{"formula": "2,2,6,6-tetramethyl-3,5-heptanedione (enol) adsorbed on amorphous SiO2 with 4.1 F per nm²", "case": "undissociated, 0.69 molecules/nm²", "xc": "RPBE-D3//r2SCAN+rVV10", "remark": "not checked against measurements; one small patch, and a learned potential made the glass; the surface is metastable, as it has a lower form", "adsorption energy E_ads (negative = exothermic) [eV]": -0.76}